compound	symmetry	case	functional	remark	result
Y2Ni2GaAl	Pm	-	DFT-r2SCAN	-	electrons per atom (filled shells, Y 4d) 2.2; band centre from the Fermi level (filled shells, Y 4d) -2.24 eV; electrons per atom (filled shells, Ni 3d) 8.9; band centre from the Fermi level (filled shells, Ni 3d) -1.89 eV; electrons per atom (filled shells, Ga 4s) 1.2; band centre from the Fermi level (filled shells, Ga 4s) -6.57 eV
monoclinic AcLiNpO5	C2/c, no. 15	-	r2SCAN+U	-	field gradient Vzz (Li) 0.121 ×10²¹ V/m²; field gradient's asymmetry (Li) 0.62; quadrupole coupling size (Li) 0.117 MHz; highest NQR line (Li) 0.062 MHz; field gradient Vzz (Ac) 67.8 ×10²¹ V/m²; field gradient's asymmetry (Ac) 0.12
triclinic C13H13AgN4O4S	P-1, no. 2	-	r2SCAN+rVV10	-	mean Bader charge (Ag) 0.61 e; mean Bader charge (C) 0.27 e; mean Bader charge (O) -0.75 e; mean Bader charge (N) -0.77 e; mean Bader charge (H) 0.14 e; mean Bader charge (S) 0.08 e
rhombohedral AsSnTe3	R3m, no. 160	119Sn Mössbauer spectrum	r2SCAN+rVV10	-	isomer shift against CaSnO3 or SnO2 (Sn) 2.64 mm/s; quadrupole splitting (Sn) -0.07 mm/s; field gradient Vzz (Sn) 0.79 ×10²¹ V/m²; field gradient's asymmetry (Sn) 0.00
BaTi5O11	P21/c	-	DFT-HSE06	-	calculated band gap 4.3 eV
YZn11Ge	C2/m	-	DFT-r2SCAN	-	states at the Fermi level per eV per atom of its element (Y 4d) 0.60; states at the Fermi level per eV per atom of its element (Zn 3d) 0.007; states at the Fermi level per eV per atom of its element (Ge 4s) 0.070; states at the Fermi level per eV per atom of its element (Ge 4p) 0.23
BaYAgF6	P-31c	-	DFT-r2SCAN	-	nearest neighbours (Y–F) 2.18 Å; nearest neighbours (Ag–F) 2.46 Å; nearest neighbours (Ba–F) 2.61 Å
Pd6Ga2P	P-62m	-	DFT-r2SCAN	metallic, and in good metals electrons carry most of the heat	bulk over shear modulus 3.65; longitudinal sound speed 4.80 km/s; transverse sound speed 2.15 km/s; mean sound speed 2.43 km/s; Debye temperature 296 K; minimum lattice thermal conductivity 0.85 W/(m K)
Cu2In2TeS3	C2	-	GW (G₀W₀@r2SCAN)	-	quasiparticle weight at valence top 0.66; quasiparticle weight at conduction bottom 0.73
tetragonal AuGa2Sc	P4/mmm, no. 123	-	DFT-r2SCAN	-	wavelength (dip in reflectance) 650 nm; reflectance (dip in reflectance) 57 %
tetragonal AuHf2Nb2	I4/mmm, no. 139	-	DFT-r2SCAN	-	states at Fermi level with spin-orbit coupling 0.75 per eV per atom
orthorhombic PrZn2	Imma, no. 74	-	DFT-r2SCAN	-	shear modulus 23.9 GPa; Young's modulus 62.7 GPa; Poisson ratio 0.31; density 6.99 g/cm³; hydrostatic bulk modulus 54.1 GPa; universal anisotropy index 0.81